Calculated properties

formula; case; theory; remark; result
Zn segregated at the Σ3 (112)[1-10] symmetric tilt grain boundary in fcc Cu; one solute per 0.63 nm² of boundary area; RPBE; only its sign in r2SCAN was checked against measurements; change in ideal work of separation per segregant atom, Rice-Wang thermodynamic model, segregant remaining at its as-fractured site (negative if embrittling) -0.15 eV
Cl substituting on the W site at the (211) twin interface in C11b-type WSi2; one solute per 0.85 nm² of boundary area; DFT (r2SCAN); not checked against measurements; "ΔW_sep per solute atom (Rice-Wang), solute at the most stable site of either fracture surface, negative for embrittlement -5.17 eV; ΔW_sep (solute at its lowest-energy fracture-surface site) -0.97 J m-2; E(solute at its most stable site on either fracture surface) − E(solute substituted in bulk WSi2) -7.52 eV"
Cl impurity at the bcc-Mo Σ13(431)[-111] STGB; one solute per 1.01 nm² of boundary area; DFT (r2SCAN); only its sign was checked against measurements; "change in ideal work of separation per segregant atom, Rice-Wang thermodynamic model, segregant remaining at its as-fractured site (negative if embrittling) -4.46 eV; areal change in separation energy caused by the solute, with no solute rearrangement to other sites on the fracture surface -0.71 J m-2"
Bi impurity at the coincidence-matched Cu(111)/Ta(110) (bcc) heterointerface; one solute per 0.78 nm² of interface, lattice-matched at 14:10 surface cells with a 10.2° twist, mismatch strain of 3.1% and -2.7% taken up by Ta; DFT (r2SCAN); "this method missed its lab check; an idealized interface, with no sites tried inside the Ta; the conductor would break within itself first"; "Rice-Wang change in work of separation per solute atom, solute on the Cu fracture surface (negative if embrittling) -2.12 eV; segregation-induced change in ideal work of fracture per unit area, solute ending up on the Cu fracture surface -0.44 J m-2"
F segregated at the Σ9 (221)[1-10] symmetric tilt grain boundary in fcc Rh; one solute per 0.87 nm² of boundary area; DFT (r2SCAN); "only its sign was checked against measurements; the host has moments that may be an artifact"; "change in ideal work of separation per segregant atom, Rice-Wang thermodynamic model, segregant remaining at its as-fractured site (negative if embrittling) -1.92 eV; areal change in separation energy caused by the solute, with no solute rearrangement to other sites on the fracture surface -0.35 J m-2"
Cl substituting for Ni at the (110) twin boundary in MnP-type NiSi; one solute atom per 0.68 nm²; DFT (r2SCAN); "not checked against measurements; the fracture surfaces are metastable"; "change in ideal work of separation per segregant atom, Rice-Wang thermodynamic model, segregant remaining at its as-fractured site (negative if embrittling) -4.96 eV; areal change in separation energy caused by the solute, with no solute rearrangement to other sites on the fracture surface -1.17 J m-2; free-surface segregation energy ΔE_seg^FS in NiSi, relative to the solute on a substitutional bulk site, with the solute where cleavage leaves it (negative = segregation favored) -6.14 eV"
Cl substituting for Si at the coincidence interface of tetragonal MoSi2(110) with Si-terminated 3C-SiC(111); 1 solute per 0.71 nm², 4:9 surface unit cell match, twist angle 0.1°, SiC strain -2% and -2.3%; DFT-PBEsol; "the same calculation in r2SCAN missed its lab check; an idealized interface, with no sites tried inside the SiC; includes a transfer of charge that parted faces wouldn't have"; Rice-Wang change in work of separation per solute atom, solute on the SiC fracture surface (negative if embrittling) -2.32 eV
Mn at the coincidence-lattice interface between Cu(111) and Si-terminated 3C-SiC(111); 1 solute per 0.72 nm², 13:9 surface unit cell match, twist angle 13.9°, SiC strain -1.4% and -1.4%; DFT (r2SCAN); "this method missed its lab check; an idealized interface, with no sites tried inside the SiC; may not be fully relaxed; the conductor would break within itself first"; "Rice-Wang change in work of separation per solute atom, solute on the Cu fracture surface (negative if embrittling) 0.19 eV; segregation-induced change in ideal work of fracture per unit area, solute ending up on the Cu fracture surface 0.04 J m-2"
nitrogen interstitial solute in the (101)[010] symmetric tilt grain boundary of the θ-CuAl2 phase; one solute per 0.92 nm² of boundary area; DFT (r2SCAN); "not checked against measurements; a lower structure of the clean boundary exists"; "ΔW_sep per solute atom (Rice-Wang), solute at the most stable site of either fracture surface, negative for embrittlement 0.65 eV; ΔW_sep (solute at its lowest-energy fracture-surface site) 0.11 J m-2; E_seg^FS (interstitial in bulk CuAl2 → lowest-energy site on either fracture surface, negative = bound) 0.13 eV"
Sn substituting for Al at the Σ5 (310)[001] symmetric tilt grain boundary in NiAl with the CsCl structure; one solute per 0.78 nm² of boundary area; DFT (r2SCAN); "not checked against measurements; the host has moments that may be an artifact"; "ΔW_sep per solute atom (Rice-Wang), solute at the most stable site of either fracture surface, negative for embrittlement -0.93 eV; ΔW_sep (solute at its lowest-energy fracture-surface site) -0.19 J m-2; E(solute at its most stable site on either fracture surface) − E(solute substituted in bulk NiAl) -1.82 eV"
nitrogen at the [1-10] tilt Σ11 (113) symmetric coincidence-site-lattice grain boundary in FCC Ir; one solute per 0.86 nm² of boundary area; DFT (r2SCAN); only its sign was checked against measurements; "ΔW_sep per solute atom (Rice-Wang), solute at the most stable site of either fracture surface, negative for embrittlement -2.89 eV; ΔW_sep (solute at its lowest-energy fracture-surface site) -0.54 J m-2"
N segregant at the Ta-terminated Mo(110)/WC-type TaN(0001) coincidence interface; 1 solute per 1.05 nm², 15:14 surface unit cell match, twist angle 0.4°, TaN strain 1.4% and -0.7%; DFT (r2SCAN); "this method missed its lab check; an idealized interface, with no sites tried inside the TaN; the host has moments that may be an artifact"; "Rice-Wang change in work of separation per solute atom, solute on the Mo fracture surface (negative if embrittling) -0.12 eV; segregation-induced change in ideal work of fracture per unit area, solute ending up on the Mo fracture surface -0.02 J m-2"
F solute at the (10-12)[1-210] symmetrical tilt grain boundary in hcp Ru; one solute per 0.69 nm² of boundary area; DFT (r2SCAN); only its sign was checked against measurements; "ΔW_sep per solute atom (Rice-Wang), solute at the most stable site of either fracture surface, negative for embrittlement -4.40 eV; ΔW_sep (solute at its lowest-energy fracture-surface site) -1.03 J m-2"
interstitial C at the Σ5 (310)[001] symmetric tilt grain boundary in fluorite CoSi2; one solute per 0.89 nm² of boundary area; DFT-PBEsol; "not checked against measurements; the fracture surfaces are metastable"; change in ideal work of separation per segregant atom, Rice-Wang thermodynamic model, segregant remaining at its as-fractured site (negative if embrittling) -0.64 eV
Co at the Mo/TiN coincidence phase boundary, (110) plane of Mo against the Ti-terminated (111) plane of TiN; 1 solute per 0.98 nm², 14:13 surface unit cell match, twist angle 0.8°, TiN strain 0.2% and -2.7%; DFT (r2SCAN); "this method missed its lab check; an idealized interface, with no sites tried inside the TiN"; "Rice-Wang change in work of separation per solute atom, solute on the TiN fracture surface (negative if embrittling) 0.30 eV; change in interfacial work of separation ΔW_sep per area, solute on the TiN side after fracture 0.05 J m-2"
In at the coincidence interface of Cu(111) with Ru(0001); one solute atom per 0.72 nm², matched at 13:12 surface cells, rotated by 16.1°, Ru strained by -2.7% and -2.7%; DFT (r2SCAN); "this method missed its lab check; an idealized interface, with no sites tried inside the Ru; the conductor would break within itself first"; "Rice-Wang change in work of separation per solute atom, solute on the Cu fracture surface (negative if embrittling) -0.96 eV; segregation-induced change in ideal work of fracture per unit area, solute ending up on the Cu fracture surface -0.21 J m-2"